Compound & System & Functional & Remark & C_Q(¹¹⁵In) [MHz] & η (EFG) \\
\hline
InGaZnO$_{4}$ in the amorphous state & In atom (neighbours O at 2.03, 2.16, 2.22 and 2.32 Å; H at 1.89 and 2.45 Å; nearest metal In at 3.13 Å; 1.89 Å from the defect) at an O vacancy holding two H (charge 0; as two H on metals; the missing O was bonded to 2 In and 1 Zn; nearest metals In at 2.0 Å, In at 2.4 Å, Zn at 3.2 Å, Ga at 3.3 Å and Ga at 3.6 Å) & r2SCAN meta-GGA & such values missed their lab check, which had only other elements; a learned potential made the glass & -340 & 0.39 \\